Within HSE06, C on O's site in monoclinic HfO2 (space group P21/c) (on the O site with 3 Hf neighbours at a mean 2.08 Å, net spin 0 μB at charge +6 and 1 μB at charge +5) (remark: it has rearranged away from the named sites; one charge is never the lowest (negative U); an unsure charge correction; the host also self-traps holes; such energies were too low in their lab check) is found to have a vertical photoluminescence energy for hole capture at charge +5 of 0.58 eV and a vertical photoionization energy for hole emission from charge state +6 of 4.41 eV.